Relaxed structures from a DFT study of the aqueous cleavage of the Si-Si bond of Si(OH)3-SiH2F (a cluster model of silicon) by HF2⁻; 3 further explicit waters

They can include metastable forms and fragments. Learned potentials proposed many of the starting structures.

The reactants' complex (3 F, 12 H, 6 O and 2 Si atoms, charge -1, singlet), relaxed in B3LYP-D4 in a continuum of water:
23
pbc="F F F"
O -0.625 -0.578 0.79
Si 0.244 -1.151 -0.494
O 0.293 -0.027 -1.687
O 1.732 -1.563 0.035
Si -0.709 -3.093 -1.395
F -0.729 -4.277 -0.255
F -0.973 2.241 -1.376
F 0.238 3.476 0.16
O 3.115 0.331 1.349
O 0.78 1.542 2.052
O -2.734 0.935 0.134
H -1.475 -0.095 0.587
H -0.182 0.841 -1.589
H 2.287 -0.894 0.526
H 0.044 -3.652 -2.546
H -2.125 -2.894 -1.796
H -0.313 2.932 -0.548
H 2.334 0.849 1.678
H 3.557 0.001 2.147
H 0.614 2.277 1.425
H 0.227 0.807 1.71
H -2.205 1.494 -0.487
H -3.398 0.497 -0.419

The products' complex (3 F, 12 H, 6 O and 2 Si atoms, charge -1, singlet), relaxed in B3LYP-D4 in a continuum of water:
23
pbc="F F F"
O 1.052 -2.299 -2.691
Si 0.482 -1.707 -1.283
O 0.222 -0.104 -1.352
O -0.789 -2.541 -0.758
Si 2.033 1.58 -0.762
F 3.199 2.703 -0.406
F 1.743 -1.937 -0.301
F -2.229 -1.464 0.959
O -0.38 -0.511 2.555
O -1.972 0.827 -0.302
O -0.784 2.119 1.864
H 0.481 -2.272 -3.474
H -0.588 1.207 2.199
H -1.401 -2.135 -0.043
H 2.697 0.729 -1.765
H 0.928 2.411 -1.271
H -1.07 -0.923 1.966
H -1.63 1.422 0.405
H 0.469 -0.817 2.201
H -0.641 0.28 -0.978
H -2.215 -0.002 0.188
H -1.398 2.497 2.511
H 1.79 0.938 0.54

An intermediate (3 F, 12 H, 6 O and 2 Si atoms, charge -1, singlet), relaxed in B3LYP-D4 in a continuum of water:
23
pbc="F F F"
O 0.526 -1.039 1.008
Si -0.036 -1.375 -0.562
O -0.771 0.176 -0.756
O -1.5 -2.205 -0.636
Si 1.387 -1.174 -2.406
F 1.244 0.233 -3.267
F 0.84 -2.967 -0.478
F -1.019 2.076 2.953
O 0.708 2.406 -0.634
O 0.991 1.435 1.867
O -2.703 0.9 1.147
H 1.047 -1.758 1.396
H -1.472 0.397 -0.101
H -1.395 -3.164 -0.552
H 1.17 -2.241 -3.424
H 2.828 -1.222 -2.033
H 0.17 1.579 -0.789
H 1.477 2.324 -1.217
H -0.101 1.798 2.474
H 0.854 0.481 1.599
H 1.007 1.914 0.995
H -2.167 1.318 1.856
H -3.084 0.109 1.558

An intermediate (3 F, 12 H, 6 O and 2 Si atoms, charge -1, singlet), relaxed in B3LYP-D4 in a continuum of water:
23
pbc="F F F"
O -1.823 0.227 -1.898
Si -2.109 0.023 -0.323
O -1.655 1.27 0.608
O -1.486 -1.393 0.2
Si 1.027 1.588 -2.658
F 1.852 1.99 -1.165
F -3.72 -0.075 -0.211
F 0.197 0.817 2.367
O 1.163 -1.857 -0.38
O 1.942 0.288 0.814
O -1.003 -1.502 2.809
H -0.371 -2.198 3.044
H -0.956 1.138 1.308
H -1.365 -1.523 1.187
H 2.208 0.909 -3.345
H 1.21 2.945 -3.33
H 0.183 -1.779 -0.287
H 1.336 -1.785 -1.332
H 1.937 0.987 0.106
H 1.669 -0.581 0.344
H 1.169 0.535 1.528
H -0.926 0.642 -2.178
H -0.479 -0.663 2.794

An intermediate (3 F, 12 H, 6 O and 2 Si atoms, charge -1, singlet), relaxed in B3LYP-D4 in a continuum of water:
23
pbc="F F F"
O 1.787 -0.41 0.609
Si 1.972 0.362 -0.819
O 1.05 1.692 -0.916
O 1.826 -0.689 -2.038
Si -1.282 -1.401 -2.657
F -2.039 -1.01 -1.116
F 3.489 0.905 -0.915
F -1.281 0.316 2.548
O -0.665 -1.538 1.185
O 1.382 1.035 2.805
O -1.465 1.54 -0.036
H 0.255 -1.294 0.918
H 0.109 1.655 -0.577
H 0.88 -0.964 -2.313
H -1.986 -2.735 -2.871
H -2.223 -0.58 -3.53
H -1.035 -0.535 1.963
H -1.195 -1.459 0.361
H 0.408 0.932 2.835
H 1.719 0.156 1.433
H 1.532 1.984 2.674
H -1.444 1.319 0.915
H -1.792 0.721 -0.456
